Calculated properties

PdNiLi$_{4}$As$_{4}$ in C2/m (+1% isotropic strain within the (001) plane) was studied in DFT-PBEsol, where its unit-cell parameter a equals 12.71 angstrom, its unit-cell edge length b equals 5.418 angstrom, its unit-cell parameter c equals 5.031 angstrom, its crystallographic density D$_{x}$ equals 4.724 g/cm^3, its avg. NN distance r$_{NN}$ equals 2.527 angstrom and its shortest Ni nearest-neighbour distance equals 2.378 angstrom.